Computed values

Task: estimate the rev-vdW-DF2 result for the band of the twist of BH2 bonded to two Si (one mode per cell) at the reacting site after the step BH3(g) + H* → BH2* + H2(g) (at a surface Si atom) on Si(001)-(2×1):H surface (cell area 2.4 nm²) (remark: the product may have lower forms).
Answer: harmonic wavenumber 661 cm-1

Task: estimate the PBEsol at r2SCAN's lattice result for a H_i center in ordered Hf0.5Zr0.5O2 (No. 7) (polar orthorhombic phase, Hf and Zr in alternate (001) planes, charge -1, C1 symmetry, local vibrational mode: the 2nd highest of 3).
Answer: harmonic wavenumber (96-site cell, one k-point) 1272 cm-1

Task: estimate the r2SCAN+rVV10 result for a loss peak (mostly the Ge-H stretch of GeH bonded to three Ge) in the infrared difference spectrum (after less before, reacting groups only, field normal to the surface, 20 cm-1 line width) of the step GeH4(g) → GeH3* + H* (at two bonded surface atoms (bare Ge and bare Ge)) on otherwise H-saturated Ge(110) surface (cell area 1.4 nm²) (remark: the product may have lower forms).
Answer: harmonic wavenumber 2019 cm-1

Q: What does rev-vdW-DF2 give for the band of the bend of NH bonded to three Al (the lower in wavenumber of 2 such; 2 modes per cell) at the reacting site before the step N-H* + HfCl4 → N-HfCl3* + HCl on NH2/H-terminated AlN(10-10) (one NH2 on each surface Al, one H on each surface N) (cell area 0.9 nm²)?
A: The harmonic wavenumber (intensity-weighted mean) is 932 cm-1.

Q: What does r²SCAN give for interstitial H in 2H-MoS2 (P63/mmc) (2H polytype, at the measured lattice, charge 0, Cs symmetry, local vibrational mode: the 3rd highest of 3, a bend or wag of H across its bond to S)?
A: The harmonic wavenumber is 530 cm-1.

Q: What does RPBE give for the P_Se–Va_Se complex in 2H-WSe2 (No. 194) (2H polytype, at the measured lattice, charge 0, C3v symmetry, local vibrational mode: the 2nd highest of 2, 2-fold degenerate)?
A: The harmonic wavenumber is 366 cm-1.

Task: estimate the rev-vdW-DF2 result for the band of the Hf-Cl stretch of Cl bonded to Hf (the higher in wavenumber of 2 such; one mode per cell) at the reacting site after the step O-HfCl3* + N2H4 → O-HfCl2(NHNH2)* + HCl (earlier: HfCl4 binds at O-H and loses Cl as HCl) on α-cristobalite SiO2(101) with 4.9 single silanols per nm² (1.6 nm² cell) (remark: such values missed their lab check in r2SCAN+rVV10; the product may have lower forms; less sure, as it couples to atoms that were held).
Answer: harmonic wavenumber 353 cm-1

Q: What does PBEsol at r2SCAN's lattice give for Ga on Si's site next to interstitial O in 4H-SiC (P63mc) (4H polytype, charge +1, Cs symmetry, local vibrational mode: the 3rd highest of 3, mainly a stretch of Si-O, in a phonon gap) (remark: its lab check passed, but had no case like this)?
A: The harmonic wavenumber is 687 cm-1.

Task: estimate the ωB97X-D3(BJ) result for gaseous Ir(OH) (name: hydroxoiridium).
Answer: harmonic wavenumber (mode 1 of 3 in ascending order) 690 cm-1, harmonic wavenumber (mode 2 of 3 in ascending order) 956 cm-1 and harmonic wavenumber (mode 3 of 3 in ascending order) 3795 cm-1

Q: What does r²SCAN give for the C_Si–Mg_Si complex in beta-Si3N4 (No. 176) (charge 0, C1 symmetry, local vibrational mode: the 2nd highest of 4 found about its light atoms) (remark: further local modes may be missing)?
A: The harmonic wavenumber is 1208 cm-1, the harmonic wavenumber (¹³C in place of ¹²C at the defect's C) is 1186 cm-1 and the harmonic wavenumber (¹⁵N in place of ¹⁴N at an N 1.40 Å from the defect's C) is 1202 cm-1.

Q: What does ωB97X-D3(BJ) give for gaseous CBr2⁻ (doublet, anion of: dibromomethylene)?
A: The harmonic wavenumber (mode 1 of 3 in ascending order) is 154 cm-1, the harmonic wavenumber (mode 2 of 3 in ascending order) is 449 cm-1 and the harmonic wavenumber (mode 3 of 3 in ascending order) is 496 cm-1.

Q: What does PBEsol at r2SCAN's lattice give for the Al_Si–P_Si complex in HfSiO4 (No. 141) (charge 0, Cs symmetry, local vibrational mode: the only one) (remark: its lab check passed, but had no case like this; may lie within the host's longitudinal optical band)?
A: The harmonic wavenumber is 1119 cm-1.

Q: What does ωB97X-D3(BJ) give for gaseous As(O)H (name: hydridooxoarsenic)?
A: The harmonic wavenumber (mode 1 of 3 in ascending order) is 881 cm-1, the harmonic wavenumber (mode 2 of 3 in ascending order) is 1031 cm-1 and the harmonic wavenumber (mode 3 of 3 in ascending order) is 2045 cm-1.

Task: estimate the r²SCAN result for the La_Al–O_i complex in corundum (Al2O3) (charge +1, C1 symmetry, local vibrational mode: the only one, mainly a stretch of O-O) (remark: its lab check passed, but had no case like this).
Answer: harmonic wavenumber 1133 cm-1, harmonic wavenumber (¹⁸O in place of ¹⁶O at the defect's O) 1102 cm-1 and harmonic wavenumber (¹⁸O in place of ¹⁶O at an O 1.35 Å from the defect's O) 1104 cm-1

Task: estimate the PBEsol at r2SCAN's lattice result for the Nb_Zr–H_i complex in m-ZrO2 (charge -1, C1 symmetry, local vibrational mode: the 2nd highest of 3).
Answer: harmonic wavenumber 1175 cm-1

Q: What does ωB97X-D3(BJ) give for gaseous YCl3 (name: yttrium trichloride)?
A: The harmonic wavenumber (mode 1 of 6 in ascending order) is 43 cm-1, the harmonic wavenumber (mode 2 of 6 in ascending order) is 78 cm-1, the harmonic wavenumber (mode 3 of 6 in ascending order) is 80 cm-1, the harmonic wavenumber (mode 4 of 6 in ascending order) is 339 cm-1, the harmonic wavenumber (mode 5 of 6 in ascending order) is 397 cm-1 and the harmonic wavenumber (mode 6 of 6 in ascending order) is 397 cm-1.

Q: What does ωB97X-D3(BJ) give for gaseous Zr(NH2) (name: amidozirconium) (remark: a ground state's spin is unsure)?
A: The harmonic wavenumber (mode 1 of 6 in ascending order) is 383 cm-1, the harmonic wavenumber (mode 2 of 6 in ascending order) is 449 cm-1, the harmonic wavenumber (mode 3 of 6 in ascending order) is 665 cm-1, the harmonic wavenumber (mode 4 of 6 in ascending order) is 1514 cm-1, the harmonic wavenumber (mode 5 of 6 in ascending order) is 3542 cm-1 and the harmonic wavenumber (mode 6 of 6 in ascending order) is 3641 cm-1.

Task: estimate the ωB97X-D3(BJ) result for gaseous YH2⁻ (singlet, anion of: yttrium dihydride).
Answer: harmonic wavenumber (mode 1 of 3 in ascending order) 344 cm-1, harmonic wavenumber (mode 2 of 3 in ascending order) 1242 cm-1 and harmonic wavenumber (mode 3 of 3 in ascending order) 1320 cm-1

Q: What does r2SCAN+rVV10 give for the band of the O-H stretch of OH bonded to Ga (3 modes per cell) on (0001) surface of GaN with three quarters of the outermost gallium atoms bonded to OH and the remainder to H2O (cell area 1.0 nm²) (remark: the slab has an unscreened polarization field)?
A: The harmonic wavenumber (intensity-weighted mean) is 3761 cm-1, the anharmonic wavenumber (Morse estimate) is 3573 cm-1 and the harmonic wavenumber with D in place of H is 2737 cm-1.

Task: estimate the r2SCAN+rVV10 result for the band of the bend of CH bonded to two C and Ru (mixed with the skeletal bend at CH bonded to two C and Ru; the 5th highest in wavenumber of 7 such; one mode per cell) at the reacting site after the step aniline → NHPh* + H* (aniline dissociates at a bond to H) on bare Ru(0001) (1.0 nm² cell) (remark: such values missed their lab check in r2SCAN+rVV10; the product may have lower forms).
Answer: harmonic wavenumber 992 cm-1 and harmonic wavenumber with D in place of H 905 cm-1

Task: estimate the ωB97X-D3(BJ) result for gaseous MgF(OH) (name: fluoro(hydroxo)magnesium).
Answer: harmonic wavenumber (mode 1 of 6 in ascending order) 131 cm-1, harmonic wavenumber (mode 2 of 6 in ascending order) 167 cm-1, harmonic wavenumber (mode 3 of 6 in ascending order) 173 cm-1, harmonic wavenumber (mode 4 of 6 in ascending order) 586 cm-1, harmonic wavenumber (mode 5 of 6 in ascending order) 906 cm-1 and harmonic wavenumber (mode 6 of 6 in ascending order) 4088 cm-1

Task: estimate the ωB97X-D3(BJ) result for gaseous AlBr3⁻ (doublet, anion of: aluminium tribromide).
Answer: harmonic wavenumber (mode 1 of 6 in ascending order) 78 cm-1, harmonic wavenumber (mode 2 of 6 in ascending order) 78 cm-1, harmonic wavenumber (mode 3 of 6 in ascending order) 125 cm-1, harmonic wavenumber (mode 4 of 6 in ascending order) 302 cm-1, harmonic wavenumber (mode 5 of 6 in ascending order) 374 cm-1 and harmonic wavenumber (mode 6 of 6 in ascending order) 374 cm-1

Task: estimate the PBEsol at r2SCAN's lattice result for a C_O center in m-HfO2 (charge +4, at a 3-fold site of O, C1 symmetry, local vibrational mode: the highest of 3, mainly a stretch of O-C) (remark: its lab check passed, but had no case like this).
Answer: harmonic wavenumber 1291 cm-1

Q: What does ωB97X-D3(BJ) give for gaseous NiCl2 (name: nickel dichloride)?
A: The harmonic wavenumber (mode 1 of 4 in ascending order) is 77 cm-1, the harmonic wavenumber (mode 2 of 4 in ascending order) is 79 cm-1, the harmonic wavenumber (mode 3 of 4 in ascending order) is 359 cm-1 and the harmonic wavenumber (mode 4 of 4 in ascending order) is 522 cm-1.